Calculated properties

| Crystal | Space group | Case | Functional | Result |
|---|---|---|---|---|
| Al3Ga4As7 | No. 1 | Se_As defect (site 6 of 7), substitution level 1/14 | DFT-LDA | lattice constant a 4.016 Å; lattice constant b 6.910 Å; lattice constant c 11.94 Å; mean distance from the doped site to its 4 nearest neighbours 2.535 Å; change in volume per atom 0.892 % |
| ScNbSe4 | P2/m | - | PBE+D3(BJ) | lattice constant a 5.888 Å; lattice constant b 3.571 Å; lattice constant c 6.320 Å; density 5.671 g/cm³; mean distance to the nearest neighbour 2.592 Å; β of the conventional cell 90.49 ° |
| ZnMg2CdO4 | No. 38 | Al_Zn defect, substitution level 1/4 | DFT (PBEsol) | lattice constant a 3.315 Å; lattice constant b 7.915 Å; lattice constant c 8.197 Å; mean distance from the doped site to its 4 nearest neighbours 1.818 Å; change in volume per atom -0.282 % |
| GaTaP | No. 189 | - | DFT (PBEsol) | lattice constant a 6.915 Å; lattice constant c 3.345 Å |
| Hf2S2SeTe | No. 156 | Sc_Hf defect (3-fold site), 25% Sc substitution | r2SCAN+D3(BJ) | lattice constant a 3.708 Å; lattice constant c 12.60 Å; mean distance from the doped site to its 3 nearest neighbours 2.463 Å; change in volume per atom -0.314 % |
| Si2GeSn | No. 156 | S_Ge defect, substitution level 1/9 | DFT (PBEsol) | lattice constant a 3.968 Å; lattice constant c 6.896 Å; mean distance from the doped site to its 4 nearest neighbours 2.619 Å; change in volume per atom -1.583 % |
| ZrCoP2 | No. 129 | - | DFT (PBE) | lattice constant a 3.596 Å; lattice constant c 8.913 Å |
| WAl4 | I4/m | Mo substituting for W, 1 in 5 | DFT (PBE) | lattice constant a 6.568 Å; lattice constant c 3.573 Å; mean distance from the doped site to its 12 nearest neighbours 2.789 Å; change in volume per atom -0.033 % |